First-principles data

* electron-impact cracking of GeH₄ gas to GeH₃⁺ + H + 2e⁻: PBE0-D3(BJ)//ωB97X-D3(BJ) (remark: not checked against measurements) 0 K thermochemical threshold energy 11.47 eV
* the gas-phase dissociative ionization e⁻ + GaH(NMe2) → GaH + NMe2⁺ + 2 e⁻: ωB97M-V//ωB97X-D3(BJ) (remark: not checked against measurements; a ground state's spin is unsure; the ion is taken intact, though it has a lower isomer) 0 K thermochemical threshold energy 10.36 eV
* gas-phase dissociative electron attachment e⁻ + Ge(SiMe3)Cl3 → GeCl3 + SiMe3⁻: B2GP-PLYP-D3(BJ)//ωB97X-D3(BJ) (remark: not checked against measurements) 0 K thermochemical threshold energy 2.70 eV
* dissociative electron capture by gaseous CrOF to give CrO + F⁻: PBE0-D3(BJ)//ωB97X-D3(BJ) (remark: not checked against measurements) 0 K thermochemical threshold energy 2.20 eV
* electron-impact polar dissociation of NiCl gas to Cl⁻ + Ni⁺: B2GP-PLYP-D3(BJ)//ωB97X-D3(BJ) (remark: not checked against measurements; the double hybrid and the other functionals disagree; spin-contaminated; an electronic state is unsure) 0 K thermochemical threshold energy 6.96 eV
* the gas-phase dissociative electron attachment e⁻ + MoCl5(SMe2) → MoCl4(SMe2)⁻ + Cl: ωB97M-V//ωB97X-D3(BJ) (remark: not checked against measurements; far from the other functionals) 0 K thermochemical threshold energy -1.33 eV
* gas-phase dissociative ionization e⁻ + GeCl3(dmp) → GeCl3⁺ + dmp + 2 e⁻, dmp: 3-dimethylaminopropyl: PBE0-D3(BJ)//ωB97X-D3(BJ) (remark: not checked against measurements) 0 K thermochemical threshold energy 11.80 eV
* gas-phase dissociative electron attachment e⁻ + BMe2F → BMe2 + F⁻: ωB97M-V//ωB97X-D3(BJ) (remark: not checked against measurements) 0 K thermochemical threshold energy 4.02 eV